Calculated properties

We ran transition-state theory on rev-vdW-DF2//r2SCAN+rVV10 on the reaction O-H* + BCl3 → O-BCl2* + HCl on amorphous SiO2 with 4.1 OH per nm² (1.45 nm² cell, gas at 10 Pa) (remark: not checked against measurements; one patch of a glass that a learned potential made; the slab has a lower form) and found that its Arrhenius activation energy of desorption of the gaseous product (250 °C) is 0.25 eV and its log10 of the rate constant of desorption of the gaseous product in s⁻¹ (250 °C) is 12.9.